Computed values

H-terminated Si(110), reaction SnCl4(g) + H* → SnCl3* + HCl(g) (exchange with a surface group; the two bonds swap partners) at a surface Si atom, 1.25 nm² cell | transition-state theory on rev-vdW-DF2//r2SCAN+rVV10 (remark: not checked against measurements) | log10 of the rate of crossing the barrier in s⁻¹ (from the gas at 1 Torr, per free site, 400 °C): -8.2 | log10 of the rate of crossing the barrier in s⁻¹ (from the gas at 1 Torr, per free site, 600 °C): -5.8 | log10 of the rate of crossing the barrier in s⁻¹ (from the gas at 1 Torr, per free site, 800 °C): -4.2 | log10 of the rate of crossing the barrier in s⁻¹ (from the gas at 1 Torr, per free site, 1000 °C): -3.1 | log10 of the rate constant of crossing the barrier in s⁻¹ (from the adsorbed state, 400 °C): 0.9 | log10 of the rate constant of crossing the barrier in s⁻¹ (from the adsorbed state, 600 °C): 3.7
β-Si3N4(0001) with 6.0 F and 6.0 NH per nm², etch step (*N)2(*NH)SiF + HF(g) → (*N)2SiF2···*NH2 (HF adding across the Si-N back bond (to *NH)), 1.50 nm² cell | transition-state theory on HSE06-D3(BJ)//r2SCAN+rVV10 with a ωB97M-V cluster correction (remark: r2SCAN+rVV10 missed its lab check on barriers) | log10 of the rate of crossing the barrier in s⁻¹ (from the gas at 1 Torr, per free site, 25 °C): -16.1 | log10 of the rate of crossing the barrier in s⁻¹ (from the gas at 1 Torr, per free site, 250 °C): -8.3 | log10 of the rate of crossing the barrier in s⁻¹ (from the gas at 1 Torr, per free site, 600 °C): -4.0 | log10 of the rate constant of crossing the barrier in s⁻¹ (from the adsorbed state, 25 °C): -9.6
Si0.5Ge0.5(100) (2×1) reconstruction with one H on each atom of the dimers, etch step (*Ge)2(*GeH)SiH + H2O(g) → (*Ge)2SiH(OH) + *GeH2 (H2O breaking the Si-Ge dimer bond), at a site where one Si atom starts bonded to H at 1.49, Ge at 2.38, Ge at 2.39, Ge at 2.44 Å, 1.22 nm² cell | transition-state theory on r2SCAN+rVV10 (remark: this method missed its lab check on barriers; one random arrangement of the alloy) | log10 of the rate of crossing the barrier in s⁻¹ (from the gas at 1 Torr, per free site, 25 °C): -14.1 | log10 of the rate of crossing the barrier in s⁻¹ (from the gas at 1 Torr, per free site, 250 °C): -6.9 | log10 of the rate of crossing the barrier in s⁻¹ (from the gas at 1 Torr, per free site, 600 °C): -2.9 | log10 of the rate constant of crossing the barrier in s⁻¹ (from the adsorbed state, 25 °C): -7.5
hydroxylated α-cristobalite SiO2(101) with 4.9 single silanols per nm², reaction O-MoCl4* + NH3 → O-MoCl3(NH2)* + HCl (co-reactant's ligand exchange; following O-H* + MoCl5 → O-MoCl4* + HCl; the grafted Mo is bonded to one O of the surface), 1.63 nm² cell | transition-state theory on RPBE//r2SCAN+rVV10 (remark: r2SCAN+rVV10 missed its lab check on barriers; the products lie above the transition state) | log10 of the rate of crossing the barrier in s⁻¹ (from the gas at 1 Torr, per free site, 300 °C): 0.1 | log10 of the rate of crossing the barrier in s⁻¹ (from the gas at 1 Torr, per free site, 400 °C): 0.6 | log10 of the rate constant of crossing the barrier in s⁻¹ (from the adsorbed state, 100 °C): 1.5 | log10 of the rate constant of crossing the barrier in s⁻¹ (from the adsorbed state, 200 °C): 4.1 | log10 of the rate constant of crossing the barrier in s⁻¹ (from the adsorbed state, 300 °C): 5.8 | log10 of the rate constant of crossing the barrier in s⁻¹ (from the adsorbed state, 400 °C): 7.1
clean GaAs(001)-c(4×4)α, reaction SiH4(g) → SiH3* + H* (dissociative adsorption; SiH3 goes to the As atom and H to the Ga atom) at the two atoms of one dimer (bare Ga and bare As), the dimer is the middle one of its block, 1.28 nm² cell | transition-state theory on HSE06-D3(BJ)//r2SCAN+rVV10 (remark: r2SCAN+rVV10 missed its lab check on barriers) | log10 of the rate of crossing the barrier in s⁻¹ (from the gas at 1 Torr, per free site, 400 °C): -2.0 | log10 of the rate of crossing the barrier in s⁻¹ (from the gas at 1 Torr, per free site, 550 °C): -1.1 | log10 of the rate of crossing the barrier in s⁻¹ (from the gas at 1 Torr, per free site, 700 °C): -0.4 | log10 of the rate constant of crossing the barrier in s⁻¹ (from the adsorbed state, 400 °C): 4.1 | log10 of the rate constant of crossing the barrier in s⁻¹ (from the adsorbed state, 550 °C): 5.5 | log10 of the rate constant of crossing the barrier in s⁻¹ (from the adsorbed state, 700 °C): 6.5
otherwise H-terminated Si(001)-(2×1), reaction SiH2Cl2(g) → SiH2Cl* + Cl* (dissociative adsorption; SiH2Cl goes to the C atom and Cl to the Si atom) at the two atoms of one dimer (bare Si and bare C), 2.36 nm² cell | transition-state theory on RPBE//r2SCAN+rVV10 (remark: r2SCAN+rVV10 missed its lab check on barriers) | log10 of the rate of crossing the barrier in s⁻¹ (from the gas at 1 Torr, per free site, 400 °C): -1.4 | log10 of the rate of crossing the barrier in s⁻¹ (from the gas at 1 Torr, per free site, 600 °C): -0.7 | log10 of the rate of crossing the barrier in s⁻¹ (from the gas at 1 Torr, per free site, 800 °C): -0.2 | log10 of the rate of crossing the barrier in s⁻¹ (from the gas at 1 Torr, per free site, 1000 °C): 0.2
bare Ge(100), with buckled dimers (p(2×2)), etch step NF3(g) → F (on 1 Ge) + NF2 (on 1 Ge) (NF3 breaking its N-F bond), 1.28 nm² cell | transition-state theory on HSE06-D3(BJ)//r2SCAN+rVV10 (remark: not checked against measurements) | log10 of the rate of crossing the barrier in s⁻¹ (from the gas at 1 Torr, per free site, 25 °C): -1.1 | log10 of the rate of crossing the barrier in s⁻¹ (from the gas at 1 Torr, per free site, 250 °C): 0.6 | log10 of the rate of crossing the barrier in s⁻¹ (from the gas at 1 Torr, per free site, 600 °C): 1.7 | log10 of the rate constant of crossing the barrier in s⁻¹ (from the adsorbed state, 25 °C): 6.8 | log10 of the rate constant of crossing the barrier in s⁻¹ (from the adsorbed state, 250 °C): 9.4
H-covered GaN(000-1) surface, reaction SiH4(g) + H* → SiH3* + H2(g) (exchange with a surface group; the molecule's H atom bonds to the surface group's H atom, and the rest of the molecule stays on the surface) at a surface N atom, H on three top atoms in four, 1.05 nm² cell | transition-state theory on ωB97M-V//r2SCAN+rVV10 (remark: not checked against measurements) | log10 of the rate of crossing the barrier in s⁻¹ (from the gas at 1 Torr, per free site, 700 °C): 0.1 | log10 of the rate of crossing the barrier in s⁻¹ (from the gas at 1 Torr, per free site, 900 °C): 0.6 | log10 of the rate of crossing the barrier in s⁻¹ (from the gas at 1 Torr, per free site, 1100 °C): 1.0 | log10 of the rate constant of crossing the barrier in s⁻¹ (from the adsorbed state, 700 °C): 8.1 | log10 of the rate constant of crossing the barrier in s⁻¹ (from the adsorbed state, 900 °C): 8.9 | log10 of the rate constant of crossing the barrier in s⁻¹ (from the adsorbed state, 1100 °C): 9.4